## Ti3CSbN (P-3m1)
r²SCAN results
Sb 5p PDOS per atom integrated over occupied states: 3.4
DOS-weighted average of E − E_F over occupied Sb 5p states: -4.20 eV
N 2p PDOS per atom integrated over occupied states: 4.2
DOS-weighted average of E − E_F over occupied N 2p states: -5.59 eV

## C10H10Cl6N2O2U (P-1)
r2SCAN+rVV10 results
first-neighbor distance r(U–Cl): 2.65 Å

## Sn4CdRb3 (Pmmn)
r²SCAN results
calculated E_gap with SO coupling: 0.00 eV

## Pd4Fe (I4/m)
r²SCAN results
unscreened Drude plasma energy: 4.31 eV
smallest eigenvalue of the unscreened plasma frequency tensor: 3.97 eV
lowest plasmon energy: 7.83 eV
−Re(ε)/Im(ε) at a wavelength of 633 nm: 0.63
opaque-surface solar absorptance α_sol: 29 %
visible light transmission (VLT) through a 10 nm film: 18 %